Calculated properties

Task: estimate the rMS-RPBEl result for Mg$_6$Rh$_2$Pd (space group P-3m1).
Answer: density of states within about 0.2 eV of the Fermi level 0.286 states/eV per atom

Task: estimate the DFT (LDA) result for BaAuGa$_2$Al (space group I-4m2).
Answer: density of states within about 0.2 eV of the Fermi level 0.441 states/eV per atom

Task: estimate the DFT (LDA) result for MgTaPt2 (space group P4/mmm).
Answer: density of states within about 0.2 eV of the Fermi level 0.345 states/eV per atom and mean Fermi velocity 6.914 10⁵ m/s

Task: estimate the DFT-PBEsol result for Hf$_2$PtNi (space group Amm2).
Answer: density of states within about 0.2 eV of the Fermi level 0.596 states/eV per atom, mean Fermi velocity 3.585 10⁵ m/s, shear modulus (Hill average) 51.11 GPa, Young's modulus (Hill average) 140.0 GPa, Drude plasma energy (mean over directions) 3.923 eV and resistivity times mean free path, ρλ (mean over directions) 14.59 10⁻¹⁶ Ω m²

Q: What does WC give for HfNb$_2$TaN$_4$ (space group P3m1) (in the unit cell of HfNb$_2$VN$_4$)?
A: The density of states within about 0.2 eV of the Fermi level is 0.182 states/eV per atom.

Q: What does AM05+SOC give for CmNi$_2$ (space group Fd-3m)?
A: The density of states within about 0.2 eV of the Fermi level is 0.483 states/eV per atom, the largest spin moment on one atom is 6.116 μB and the largest orbital moment on one atom, in size is 0.122 μB.

Task: estimate the AM05 result for HfPtPdCu (space group I-4m2).
Answer: density of states within about 0.2 eV of the Fermi level 0.358 states/eV per atom and mean Fermi velocity 5.587 10⁵ m/s

Task: estimate the DFT-PBEsol result for NiAs-type SnCu (space group P6$_3$/mmc) (+2.4% (10-10) biaxial strain).
Answer: density of states within about 0.2 eV of the Fermi level 0.335 states/eV per atom, mean Fermi velocity 11.38 10⁵ m/s, energy relative to the unstrained cell 8.834 meV/atom and mean in-plane stress, positive in tension 3.030 GPa